With HSE06, we obtain for Li2HgI4 [I-42m] a calculated band gap Eg of 3.02 eV.
With HSE06, we obtain for C10H10K2O8S2 [P2_1/c] a calculated band gap Eg of 3.63 eV.
With HSE06, we obtain for NaCmPo2 [R-3m] a calculated band gap Eg of 1.60 eV.
Calculations on C7H3NO6U [P2_1/c] with HSE06 yield a calculated band gap Eg of 4.19 eV.